Simulation summary

According to GGA-PBEsol, Na2S2Se2SiZn in #42 (+1.2% (010) biaxial strain) has a total energy per atom referenced to zero strain of 1.942 meV per atom and an average in-plane stress (tensile positive) of 1.066 GPa.

According to GGA-PBEsol, zinc-blende GaN in F-43m (+2.4% biaxial strain in the (110) plane) has a total energy per atom referenced to zero strain of 15.90 meV per atom and an average in-plane stress (tensile positive) of 9.199 GPa.

At the optB88-vdW level, HfS3 in #11 (uniaxial strain ε = -3% along [010]) shows a total energy per atom referenced to zero strain of 9.360 meV per atom and an applied uniaxial stress (σ > 0 for tension) of -4.938 GPa.

According to PET-OMat-S (machine-learned potential), α-SSn in #62 (uniaxial strain ε = -2% along [001]) has a total energy per atom referenced to zero strain of 0.524 meV per atom and an applied uniaxial stress (σ > 0 for tension) of -0.267 GPa.